Calculated properties

Formula	Symmetry	Case	Functional	Remark	Result
TaP	I41md	free-standing 2.85 nm thick (001) film, 20 atomic layers, unlike faces with the top one Ta-terminated	PBEsol on rescaled r2SCAN geometries	functionals differ widely on its moments	highest atom-resolved magnetic moment 0.00 μB
Al3Ti	I4/mmm	isolated [100] wire in vacuum, 1.58 nm in diameter,, D0₂₂ structure, 48 atoms per repeat, Al36Ti12	r²SCAN	magnetic here, unlike the bulk, perhaps spuriously; functionals differ widely on its moments	highest atom-resolved magnetic moment 0.97 μB; minimum local magnetic moment (negative if antiparallel to the largest) -0.18 μB; sum of local magnetic moments per 48-atom cell 3.36 μB
Rh	Fm-3m	(211) cleavage, bulk interplanar distance at the cut d = 0.78 Å	r²SCAN	r2SCAN probably overstates the clean faces' magnetism	maximum atomic moment m_max at a rigid cleavage opening of 1.4 Å 0.53 μB; maximum atomic moment m_max at a rigid cleavage opening of 1.9 Å 0.69 μB; maximum atomic moment m_max at a rigid cleavage opening of 2.6 Å 0.76 μB; maximum atomic moment m_max at a rigid cleavage opening of 3.6 Å 0.79 μB; maximum atomic moment m_max in the large-separation limit of rigid cleavage 0.80 μB
BeTe	F-43m	(111) cleavage, split across an interplanar gap of 2.45 Å, exposing beryllium on one face and tellurium on the opposite face	r²SCAN	may depend on the slab's thickness	maximum atomic moment m_max in the large-separation limit of rigid cleavage 0.15 μB
ScAl	Pm-3m	isolated [100] wire in vacuum, 1.32 nm in diameter,, 24-atom Al12Sc12 repeat unit	RPBE on rescaled r2SCAN geometries	-	highest atom-resolved magnetic moment 0.12 μB; minimum local magnetic moment (negative if antiparallel to the largest) -0.02 μB; sum of local magnetic moments per 24-atom cell 0.22 μB
Ta2N	P-3m1	isolated [2-1-10] wire in vacuum, 0.81 nm in diameter,, 12-atom Ta8N4 repeat unit	RPBE on rescaled r2SCAN geometries	-	highest atom-resolved magnetic moment 0.36 μB; minimum local magnetic moment (negative if antiparallel to the largest) -0.14 μB; sum of local magnetic moments per 12-atom cell 0.07 μB
Co	Fm-3m	free-standing 1.1 nm thick (110) film, 9 atomic layers	RPBE on rescaled PBEsol geometries	a lower magnetic state may have been missed	highest atom-resolved magnetic moment 1.87 μB; minimum local magnetic moment (negative if antiparallel to the largest) 1.68 μB; sum of local magnetic moments per 9-atom cell 15.66 μB
Ti	P63/mmc	unsupported 1.11-nm-thick nanosheet with (10-11) faces, made, 10 atomic planes, both surfaces ending in Ti 0.37 Å above the adjacent plane as cut	RPBE on rescaled r2SCAN geometries	functionals differ widely on its moments	highest atom-resolved magnetic moment 0.92 μB; minimum local magnetic moment (negative if antiparallel to the largest) -0.92 μB; sum of local magnetic moments per 10-atom cell 0.00 μB